Task: estimate the r2SCAN+D3(BJ) result for C26H8F4N4S2 (P21/c, no. 14) (remark: doubtful).
Answer: electron effective mass 1.84 electron masses

Task: estimate the r2SCAN+rVV10+SOC result for C10H22MnN4O16P4 (P-1, no. 2) (remark: doubtful).
Answer: electron effective mass 7.39 electron masses

Task: estimate the WC result for AuMgRbTe2 (I-4m2, no. 119).
Answer: electron effective mass 0.11 electron masses

Task: estimate the r²SCAN result for Al2LaLuO6 (P4/mmm, no. 123).
Answer: electron effective mass 0.51 electron masses

Task: estimate the r²SCAN result for CoIrSi2Ta2 (P-4m2, no. 115) (remark: doubtful).
Answer: electron effective mass 0.27 electron masses

Q: What does TPSS give for CdPb4S4Se (R3m, no. 160) (on the lattice of MgPb4S4Se)?
A: The electron effective mass is 0.24 electron masses.

Q: What does HSE06+D3 give for S (C2/c)?
A: The electron effective mass is 0.98 electron masses.

Q: What does HSE06+D3 give for AsITe (P21/m, no. 11) (+2.4% biaxial strain in the (100) plane, other dimensions held)?
A: The electron effective mass is 0.30 electron masses.